Simulation summary

crystal	case	functional	remark	¹⁷O quadrupolar coupling constant C_Q [MHz]
InGaZnO₄ (amorphous)	O atom (bonded to 1 Ga and 3 Zn; 3.83 Å from the defect) at interstitial H (charge -1; as a hydroxyl; nearest metals Ga at 2.5 Å, Ga at 2.5 Å, Ga at 2.8 Å, Ga at 2.9 Å and In at 3.0 Å)	HSE06 on r2SCAN geometries	such values missed their lab check; a learned potential made the glass; metals trap two of the electrons, and in HSE06 such forms are almost never as stable as charge +1; includes a lasting rearrangement of the glass; the sign means little, as η is near 1	-2.87